PBEsol predicts that C_i (q = 0) in CrFeIr2 (space group #25) (32 atoms per supercell) (remark: doubtful) has a total spin magnetic moment of the cell of 0.083 μB and a max. atomic spin moment ms of 1.098 μB. HSE06 predicts that Fe substituting for Ir in Cs2IrClBr5 (space group I4mm) (1 in 4) (remark: doubtful) has a total spin magnetic moment of the cell of 5.701 μB and a max. atomic spin moment ms of 3.940 μB. r²SCAN gives S_Te (site 3 of 3) in Ba2MnTe3 (space group #62) (1 of 24 replaced) (remark: not the ground state) a total spin magnetic moment of the cell of 40 μB and a max. atomic spin moment ms of 4.485 μB. PBEsol predicts that Si_As in In6P4AsSb (space group #156) (1 of 4 replaced) (remark: doubtful: the moment doesn't fit the electron count, so bands are partly filled on this k-mesh) has a total spin magnetic moment of the cell of 0.554 μB and a max. atomic spin moment ms of 0.058 μB. BEEF-vdW gives H_i (q = 0) in CaInCl3 (space group #63) (30 atoms per supercell) a total spin magnetic moment of the cell of 1 μB and a max. atomic spin moment ms of 0.256 μB. v2-sregTM predicts that Ta_Mo in MoOCl3 (space group #14) (1 of 8 replaced) (remark: doubtful: the moment doesn't fit the electron count, so bands are partly filled on this k-mesh) has a total spin magnetic moment of the cell of 7.135 μB and a max. atomic spin moment ms of 0.816 μB. MVS predicts that V_Sn (q = 0) in Cd3SnTe4 (space group #121) (32 atoms per supercell) (remark: doubtful: the moment doesn't fit the electron count, so bands are partly filled on this k-mesh) has a total spin magnetic moment of the cell of 0.535 μB and a max. atomic spin moment ms of 0.061 μB. optB86b-vdW gives a neutral H interstitial in CdHgZn4S6 (space group P3m1) (36-atom cell) (remark: doubtful: the moment doesn't fit the electron count, so bands are partly filled on this k-mesh) a total spin magnetic moment of the cell of 0.876 μB and a max. atomic spin moment ms of 0.151 μB. DSH gives Tl_Ta (q = 0) in Fr2TlTaO4 (space group #44) (32 atoms per supercell) a total spin magnetic moment of the cell of 2 μB and a max. atomic spin moment ms of 0.657 μB. MS0 gives V_Mo (q = 0) (next to 6 S) in a sheet of Mo3S5Te (27 atoms per supercell) (remark: doubtful: the moment doesn't fit the electron count, so bands are partly filled on this k-mesh) a total spin magnetic moment of the cell of 2.5 μB and a max. atomic spin moment ms of 0.203 μB. PBEsol gives Cd_Si in sinoite (Si2N2O) (1 of 16 replaced) a total spin magnetic moment of the cell of 1.965 μB and a max. atomic spin moment ms of 0.314 μB. PBEsol gives Ag_Mg (site 2 of 3) in MgZnO2 (space group #156) (1 of 9 replaced) a total spin magnetic moment of the cell of 1 μB and a max. atomic spin moment ms of 0.317 μB.